Calculations on interstitial Cl diffusion in Pd2Si (P-62m, #189) (Cl displacing Pd from its site, fast direction (near-isotropic), HCl and H2 each at 1 bar, dilute, no compound formed) with PBEsol + harmonic transition-state theory on rescaled r2SCAN geometries and vibrations (remark: not checked against measurements; the whole cell distorts at a saddle, so it may depend much on the cell's size; the small cell strains the saddle, raising its energy; the barrier within one plane is at rougher settings; one hop wasn't confirmed by a DFT saddle, so a barrier may be higher; a lower path may have been missed) yield a log₁₀ of the permeability Φ (atoms m⁻¹ s⁻¹) at 100 °C of -59.4, a log₁₀ of the permeability Φ (atoms m⁻¹ s⁻¹) at 400 °C of -25.0 and a log₁₀ of the permeability Φ (atoms m⁻¹ s⁻¹) at 800 °C of -9.0.
Calculations on Cl migration by the interstitial mechanism in Ni2Al3 (P-3m1) (in the fastest direction, within the (001) plane, under 1 bar of Cl2, as if the solution stayed dilute and no compound formed) with PBEsol + harmonic transition-state theory on rescaled r2SCAN geometries and vibrations (remark: not checked against measurements; the lowest interstitial has a host atom off its site, which may take a high barrier to reach; in the undisturbed crystal it would dissolve less, bind to vacancies much more strongly and perhaps move faster; one hop wasn't confirmed by a DFT saddle, so a barrier may be higher; reaching this path from the most stable site may cost more) yield a log₁₀ of the permeability Φ (atoms m⁻¹ s⁻¹) at 100 °C of -16.9, a log₁₀ of the permeability Φ (atoms m⁻¹ s⁻¹) at 400 °C of -1.4 and a log₁₀ of the permeability Φ (atoms m⁻¹ s⁻¹) at 800 °C of 5.9.